First-principles data

At the r²SCAN+rVV10 level, Hf_{Ti} in Ir1 Mo1 Ti1 Zr1 in F-43m (1 in 8) shows a substitutional energy of 0.04 eV.
At the rVV10 level, Pt substituting for Ge in GeSb2Te4 in R3m (1 in 4) (remark: doubtful: the moment doesn't fit the electron count, so bands are partly filled on this k-mesh) shows a total magnetic moment per cell of 0.546 μ_B and a maximum spin magnetic moment on a single atom of 0.117 μ_B.
According to GGA-PBEsol, neutral V_{In} in ordered Sc0.5In0.25Ga0.25N in Pmmm (32-atom cell, from the pure elements) has an energy of formation of 3.58 eV.
At the r²SCAN+SOC level, the (111) facet of Cu3 Sn1 in Pm-3m (6.6 Å film) (remark: doubtful) shows a density of electronic states g(E) within roughly 0.2 eV on either side of the Fermi level of 0.303 states/eV per atom.
At the optB88-vdW level, Fe_{Co} in B1 Ca1 Co2 P1 in I4mm (1 in 10) (remark: doubtful: it includes the strain energy of another functional's geometry) shows a substitutional energy of 0.12 eV.
According to HSE, the (11-20) facet of ordered CaCuP0.5As0.5 in P-6m2 (8.1 Å film) has an ionization potential of 4.03 eV.
According to HISS, Cu substituting for Ru in Nb6RuAu in Pm-3 (1 in 4) has a density of electronic states g(E) within roughly 0.4 eV on either side of the Fermi level of 0.677 states/eV per atom.
At the r²SCAN+D3(BJ)-ATM+SOC level, Si1 Ti5 in Cmmm shows a density of electronic states g(E) within roughly 0.4 eV on either side of the Fermi level of 1.140 states/eV per atom.
At the LDA level, the (11-20) facet of C2 Ge1 In1 Sc4 in P-6m2 (6.6 Å film) (remark: doubtful: it includes the strain energy of another functional's geometry) shows a surface energy γ of 1.51 J/m^2.
At the r²SCAN+D3(BJ) level, Ge_{Ga} (site 1 of 8) in ordered GaTe0.125Se0.625S0.25 in Pm (1 in 32) (remark: doubtful) shows a substitutional energy of 1.99 eV.
According to r²SCAN, ordered Mg0.5Zn1.5VO4 in R-3m has a maximum spin magnetic moment on a single atom of 1.041 μ_B and a mixing energy relative to Mg2VO4 and Zn2VO4 in the Fd-3m structure of -3.539 meV atom⁻¹.
As measured, MnAl (τ, P4/mmm) has an ordered moment of 1.94 μB (for Mn). According to HSE, τ-MnAl has a density of electronic states g(E) within roughly 0.4 eV on either side of the Fermi level of 0.381 states/eV per atom, a spin polarization near the Fermi level of -47.47 % and a maximum spin magnetic moment on a single atom of 3.930 μ_B.
At the r²SCAN level, the (11-20) surface of VS in P-6m2 (9.3 Å film) (remark: doubtful) shows a surface energy γ of 0.96 J/m^2.
At the r²SCAN+SOC level, Zn_{Al} in Al1 Ru4 Ta3 in P4/mmm (1 in 4) (remark: doubtful: it includes the strain energy of another functional's geometry) shows a substitutional energy of 1.07 eV.
At the PET-OMat-S (machine-learned potential) level, P_{N} (site 6 of 6) in N6 Ta3 Y1 in P2_1/m (1 in 24) shows a substitutional energy of 3.36 eV.
At the vdW-DF-C09 level, Cd substituting for Ti in Ti3Pt in Pm-3n (8.33% Cd) shows a density of electronic states g(E) within roughly 0.4 eV on either side of the Fermi level of 1.162 states/eV per atom.